Simulation summary

surface reaction C2H2* → CHC* + H* on the (110) face of CsCl-type RuSi with mixed Ru–Si termination and 9.3 preadsorbed SiCl per nm², A = 0.97 nm² | RPBE//rev-vdW-DF2 (remark: the layer has a lower arrangement that the search missed; the surface itself rearranges; the layer rearranges into a lower form than its reference; the top lies below the separated reactants or products) | ΔETS relative to the clean surface (gas-phase reference for both): 0.67 eV
the reaction WOF4* → WOF3* + F* on Si-terminated tetragonal WSi2(112) precovered with 7.2 H per nm², 1.24 nm² cell | optB88-vdW//rev-vdW-DF2 (remark: the same calculation in rev-vdW-DF2 missed its lab check on clean surfaces' barriers; the barrier may be too high, as the path starts above the reactants' lowest state; the layer rearranges into a higher form than its reference, and a lower one may exist; it binds differently on the clean surface; the clean surface's value is doubtful) | ΔETS relative to the clean surface (gas-phase reference for both): 0.69 eV